Simulation summary

DFT-PBEsol gives rock-salt tantalum mononitride (remark: the lattice has imaginary phonons at 295 K in one or more functionals) an a of 4.3757 Å. In experiments on TaN (Fm-3m), a = 4.323 Å (cubic, combustion-synthesized powder).
r2SCAN+rVV10 predicts that polar Pca2₁ Hf₀.₅Zr₀.₅O₂ containing Fe on 12.5% of cation sites together with compensating O-site vacancies on 3.12% of O sites (zero stress, single Hf₁₄Zr₁₄Fe₄O₆₂ SQS cell, homogeneous polarization switching with polar and spacer layers interchanged) (remark: an electronic state is unsure) has a mean anion displacement relative to the cations of 0.492 Å and a path-averaged dynamical charge of the anion of -1.94 e.